Simulation summary

At the r2SCAN molecular dynamics level, the recoil ejection of In from the surface of bare bixbyite In2O3(111) (kick 25° from the outward normal at a random open azimuth to the In atom with 5 In-O bonds to the surface, 0.87 Å below the highest atom, 1.78 nm² cell at 0 K, single trajectory after a 17.47 eV recoil) shows a magnetization integrated over the atomic spheres of the In at 88.96 fs of 0.01 Bohr magnetons, a magnetization integrated over the atomic spheres of the In at 108.15 fs of 0.01 Bohr magnetons, a magnetization integrated over the atomic spheres of the In at 125.82 fs of 0.01 Bohr magnetons, a magnetization integrated over the atomic spheres of the In at 146.82 fs of 0.01 Bohr magnetons and a magnetization integrated over the atomic spheres of the In at 170.82 fs of 0.04 Bohr magnetons.